Simulation summary

β-lead(II) oxide (Pbcm), uniaxially strained by +0.8% along [001] by LDA => electron effective mass m* 0.37 mₑ
Ta3ZrW2C3 (P3m1) by HSE06 => mean atomic volume 13.6 Å³/atom
AgInSe2 (Fdd2) by r²SCAN => a 8.695 Å, b-axis lattice constant 8.695 Å, c 11.88 Å, density 5.630 g/cm^3, average distance from each atom to its closest neighbor 2.621 Å; vs experiment: AgInSe2 (chalcopyrite, I-42d): density = 5.81 g/cm³ (X-ray)
orthorhombic Mg3HfTi2Ag6 (Cmmm), uniaxially strained by +2% along [100] by LDA => density of states within about 0.4 eV of the Fermi energy 0.842 states/eV per atom, near-EF spin polarization 1.26 %, max. atomic spin moment ms 0.329 μ_B